Calculated properties

- Ga8Pd4Sr in I4/mmm: DFT-r2SCAN (remark: metallic, and in good metals electrons carry most of the heat) B/G ratio 2.22, longitudinal sound velocity vL 4.47 km s⁻¹, transverse acoustic velocity 2.37 km s⁻¹, average acoustic velocity 2.65 km s⁻¹, θD 309 K, κL,min 0.78 W m⁻¹ K⁻¹
- AlGaTi in I41/amd: DFT-r2SCAN (remark: metallic, and in good metals electrons carry most of the heat) B/G ratio 1.41, longitudinal sound velocity vL 6.65 km s⁻¹, transverse acoustic velocity 4.02 km s⁻¹, average acoustic velocity 4.44 km s⁻¹, θD 530 K, κL,min 1.3 W m⁻¹ K⁻¹